DFT results

the gas-phase reaction SiMeCl3 + H2O → SiCl3(OH) + CH4 was studied in ωB97M-V//PBE0-D3(BJ) in PySCF, where its ΔH_298K for the reaction equals -89.2 kJ/mol. Within r2SCAN-D4//PBE0-D3(BJ), the gas-phase reaction Ti(iPr)Cl3 → TiHCl3 + propene (remark: not checked against measurements) is found to have a ΔH_298K for the reaction of 148.7 kJ/mol.